First-principles data

crystal	space group	theory	remark	Pugh ratio (K/G)	P-wave velocity V_P [km/s]	transverse wave speed c_T [km/s]	average elastic wave velocity v_m [km/s]	T_D [K]	minimum phonon thermal conductivity [W/m-K]
Sc3AsP2	P-3m1	r²SCAN	metallic, and in good metals electrons carry most of the heat	1.49	6.94	4.13	4.57	507	1.2
LaMgAuAl2	Imm2	r²SCAN	metallic, and in good metals electrons carry most of the heat	1.87	4.60	2.57	2.86	303	0.69
CaNbGe	P4/nmm	r²SCAN	metallic, and in good metals electrons carry most of the heat	1.70	4.69	2.69	2.99	317	0.71
Ga3AsTeSe2	Cm	r2SCAN+rVV10	-	1.62	3.93	2.29	2.54	257	0.55